Nb3Co3C (Fd-3m): theory against experiment

Lattice constant a: experiment: 11.633 Å (eta (filled Ti2Ni type)) | calculated: GGA-PBE 11.35 Å